Simulation summary

| Formula | Case | Method | Remark | IR intensity per cell with the field normal to the surface [km/mol] |
|---|---|---|---|---|
| hydroxylated (101) face of α-cristobalite SiO2 with 4.9 OH nm⁻² present as single silanols | band of the skeletal bend at CH bonded to two C (the lower in wavenumber of 2 such; one mode per cell) at the reacting site after the step O-H* + SiPh(OMe)3 → O-SiPh(OMe)2* + MeOH, lateral cell size 1.6 nm² | rev-vdW-DF2 | not checked against measurements; the product may have lower forms | 0.4 |